Computed values

Task: estimate the PBEsol on HSE06 geometries result for the F_O-N_O complex in A-type La2O3 (charge -1, spin 1/2, on the O site with 6 La at a mean 2.73 Å and the O site with 4 La at a mean 2.39 Å, about Cs symmetry, nucleus: La with 1 N at 2.33 Å, 5 O at 2.35 to 2.89 Å and 1 F at 2.82 Å, 3.73 Å from the atom with the most spin, mean of 2 alike) (remark: hardly checked against measurements for such a metal; this charge is never the stable one; the defect's images may have set the spin's place; the orbital term is left out, and may be large; the isotropic part lacks core polarization).
Answer: ¹³⁹La Fermi contact hyperfine coupling -4.99 MHz and anisotropic ¹³⁹La hyperfine coupling constant b (A∥ = a + 2b) 2.19 MHz